Simulation summary

Crystal & Space group & Case & Theory & Remark & Result \\
\hline
TbTi2Ga4 & I4/mmm & (101) surface, 4.2 Å film & r2SCAN & doubtful: the reference from which the result counts may be unsound & specific surface energy 1.33 J m⁻² \\
WC-type tantalum nitride & - & Cl incorporated on the N sublattice, 1/18 substitution & HISS & - & N(E) within ~0.4 eV of E$_F$ 0.110 states/eV per atom \\
Gd$_3$Ag$_3$Si$_2$Ge & P$\bar{6}$2m, no. 189 & - & r2SCAN & - & isotropic Poisson ratio (VRH) 0.251; speed of sound (longitudinal, polycrystalline) 4.405 km/s; S-wave velocity of the polycrystalline material 2.541 km/s; Debye temperature from elastic wave velocities 305.9 K \\
Mg2Rh3In & Cmmm & (010) surface, 13.2 Å film & HSE06 & - & calculated energy band gap 0.00 eV \\
Zn$_8$S$_5$Se$_3$ & Pmm2, no. 25 & Li incorporated on the Zn sublattice (site 4 of 5), 1/16 substitution & N12 & doubtful: it includes the strain energy of another functional's geometry & substitution energy E$_{sub}$ 0.57 eV \\
EuCuOSe & P4/nmm & (100) surface, 3.9 Å film & PBEsol & - & magnetic moment 1.58 μB/atom \\
V$_5$Mo$_4$(1 1 0) surface & I4/mmm, no. 139 & thickness t = 19.3 Å & optPBE-vdW & - & N(E) within ~0.2 eV of E$_F$ 0.943 states/eV per atom \\
dizirconium silicide & I4/mcm, no. 140 & Ir incorporated on the Zr sublattice, 1/16 substitution & r2SCAN & - & substitution energy E$_{sub}$ 0.77 eV \\
ruthenium monohydride(1 1 0) surface & Fm$\bar{3}$m, no. 225 & thickness t = 5.6 Å & r2SCAN+SOC & doubtful: it includes the strain energy of another functional's geometry & specific surface energy 2.34 J m⁻² \\
In$_4$SbTe$_3$ & I4/mmm, no. 139 & Se incorporated on the Te sublattice (site 2 of 2), 1/12 substitution & PBEsol & - & substitution energy E$_{sub}$ -0.30 eV \\
tetragonal LaVO4 & I41/amd & Sc substituting for V, 1 in 6 & PBEsol & doubtful: the moment doesn't fit the electron count, so bands are partly filled on this k-mesh & cell spin magnetic moment 1.333 Bohr magnetons; maximum local spin moment 0.245 Bohr magnetons \\
Ti$_4$InC$_2$P(11$\bar{2}$0) surface & P$\bar{6}$m2, no. 187 & thickness t = 4.7 Å & LDA & - & N(E) within ~0.2 eV of E$_F$ 0.716 states/eV per atom \\
Ba2PbNb2O8 & R-3m & - & PBEsol & - & enthalpy of formation -2.65 eV/atom \\
Mg$_3$Sc$_3$CuGe$_2$ & P$\bar{6}$2m, no. 189 & - & r2SCAN & - & lattice parameter along the a axis 6.971 Å; lattice parameter c 4.050 Å; volumetric mass density 4.059 g/cm³; average nearest-neighbor distance 2.740 Å; closest atom–atom distance 2.644 Å \\
Sr$_3$AsSb & Pmmn, no. 59 & - & PBEsol+D3 & - & enthalpy of formation -1.21 eV/atom \\
Ti$_2$AlN & R3m, no. 160 & neutral native Al interstitial, 28-atom cell, chemical potentials of the pure elements & PBEsol & doubtful: the cell, or its vacuum, may be too small for this result & E$_f$ 1.79 eV \\